DFT results

| Compound | Space group | System | Theory | Result |
|---|---|---|---|---|
| CoCl2·H2O | Pna21 | (110)-oriented surface, terminated by Cl over H, from the bulk band edges | HSE | VBM depth below vacuum 8.2 eV |
| ZrTiAs | I4/mmm | (101)-oriented surface, terminated by Zr over Ti | r²SCAN | E_vac − E_F 3.6 eV |
| Ni2Co3O8 | C2/m | (001)-oriented surface, terminated by 2 O over 2 Co and, on the other side, terminated by 2 O over Ni | r²SCAN | average surface energy of the two slab faces 1.39 J/m²; average isotropic surface stress (positive = tensile) 0.7 N/m |
| BeTe | F-43m | native Te interstitial, in the growth limit that most favours this defect | r2SCAN with HSE06 band edges | charge-state +2 formation energy (E_F at the VB maximum) 3.73 eV; charge-state +1 formation energy (E_F at the VB maximum) 3.96 eV; charge-state 0 formation energy (E_F at the VB maximum) 4.39 eV; charge-state -1 formation energy (E_F at the VB maximum) 7.75 eV; charge-state -2 formation energy (E_F at the VB maximum) 10.14 eV |
| TlYbS2 | R-3m | (10-11)-oriented surface, terminated by a half layer of Tl over S | r²SCAN | surface energy per unit area 0.5 J/m² |
| Pd3Si0.25P0.75 | Pnma | random alloy | r²SCAN | E_f -0.5 eV/atom |
| Sr2BiV3O11 | P-1 | (001) surface, ending in O over O and SrBiO | r²SCAN | Δz of surface O (positive away from the slab center) -0.13 angstrom |
| KNaGdNbO5 | P4/nmm | (001) surface, ending in half a plane of K over O, from the bulk band edges | r²SCAN | electron affinity 0.2 eV |
| TiO2 | I41/amd | Ar migration by the interstitial mechanism, anatase, charge 0 | HSE | 3D migration barrier 0.51 eV |
| SnS2O6F2 | P21/c | (010)-oriented surface, terminated by 2 O over S, OF and OF, from the bulk band edges | r2SCAN+rVV10 | VBM depth below vacuum 8.4 eV |
| 4H-SiC | P63mc | defect pair of a F interstitial and an O interstitial | r²SCAN | E_bind for F_i[+1] + O_i[0] -> (F_i–O_i)[+1] (energy cost of separating the pair) 1.55 eV; E_bind for F_i[-1] + O_i[0] -> (F_i–O_i)[-1] (energy cost of separating the pair) 1.26 eV |
| dittmarite-type KMgPO4·H2O | - | (100)-oriented surface, terminated by O over H, from the bulk band edges | HSE | VBM depth below vacuum 7.6 eV |